Simulation summary

| Crystal | Symmetry | System | Method | Remark | ¹⁷⁷Hf isotropic hyperfine parameter a_iso [MHz] | ¹⁷⁷Hf anisotropic hyperfine parameter b (A∥ = a + 2b) [MHz] |
|---|---|---|---|---|---|---|
| monoclinic HfO2 | P21/c | F on O's site next to F on O's site, charge -1, spin 1/2, on the O site with 3 Hf at a mean 2.08 Å and the O site with 3 Hf at a mean 2.08 Å, about C1 symmetry, nucleus: Hf with 6 O at 2.03 to 2.39 Å and 1 F at 2.33 Å, 3.56 Å from the atom with the most spin | HSE | hardly checked against measurements for such a metal; the orbital term is left out, and may be large; the isotropic part lacks core polarization | -34.6 | -1.37 |